r2SCAN with HSE06 band edges gives the aluminum vacancy in Sr<sub>3</sub>Al<sub>2</sub>P<sub>4</sub> [C2/c, #15] (in the growth that favours it most) (remark: further charges may be stable) a formation energy ΔE<sub>f</sub> with the Fermi level at the center of the bandgap of 2.26 eV.

r2SCAN+rVV10 with HSE06 band edges gives the tellurium vacancy in ordered SnTe<sub>0.5</sub>S<sub>1.5</sub> [C2/m, #12] (in the growth that favours it most) (remark: further charges may be stable) a formation energy ΔE<sub>f</sub> with the Fermi level at the center of the bandgap of 0.71 eV.